PET-MAD-S 1.6 (machine-learned potential) run on B5As3Sb2 (space group C2) finished: Hill shear modulus = 104.0 GPa, Young's modulus E in the Hill approximation = 242.3 GPa, Poisson's ratio (Voigt–Reuss–Hill average) = 0.165, Vickers hardness (empirical model) = 15.71 GPa, longitudinal sound velocity v_l (polycrystalline) = 6.768 km s⁻¹, S-wave velocity of the polycrystalline material = 4.288 km s⁻¹
r2SCAN meta-GGA run on Ta6AlGe (space group Pm-3), Pb substituting for Al, 1 in 4 finished: cell parameter a = 5.187 Å, average of the 12 shortest interatomic distances from the doping site = 2.995 Å, change in cell volume per atom = 1.441 %
optB88-vdW run on zinc hexafluorostannate (space group R-3) finished: calculated maximum bandgap in the neighbourhood of the Fermi energy = 3.898 eV, calculated occupied-unoccupied gap = 3.898 eV
PET-OMAD-S (machine-learned potential) run on VMo2NbS8 (space group Cm), neutral H interstitial, 24-atom cell, from the pure elements (remark: doubtful: it includes the strain energy of another functional's geometry) finished: E_f = -0.07 eV
r2SCAN meta-GGA run on ordered HfMo0.5W0.5O5 (space group Pm) finished: V/N = 12.8 Å³/atom
optB88-vdW run on indium phosphide (space group P63/mmc) finished: electronic density of states near the Fermi level (within about 0.4 eV) = 0.379 states/eV per atom
DFT (PBEsol) run on Hf5NbFe4 (space group P4/mmm), (110) surface, 6.6 Å film finished: net magnetic moment μ = 0.13 μ_B/atom
DFT (PBEsol) run on ordered In0.75Al0.25As (space group Pm), substitutional cadmium impurity at the aluminum site (site 1 of 2), 1-in-4 replacement (remark: doubtful) finished: total magnetization of the cell = 0.229 μB, largest on-site spin moment = 0.043 μB